DFT results

At the PBEsol level, a B2 NiMn(110) slab (Pm-3m) (slab thickness = 4.1 Å) shows a work function of 4.58 eV.

According to PBEsol, tetragonal Ti2C (I4_1/amd) has a density of 4.580 g/cm³, a mean distance to the nearest neighbour of 2.084 Å and a mean distance from C to its 6 nearest neighbours of 2.101 Å.

According to PBE, an α-Co2Si(100) slab (slab thickness = 4.9 Å) has a net moment of 0.69 μB/atom.

At the PET-OMAD-S (machine-learned potential) level, B at the C position (site 3 of 5) in trigonal ordered Sn0.2Si0.8C (P3m1) (1/20 substitution) shows a substitution energy of 1.71 eV.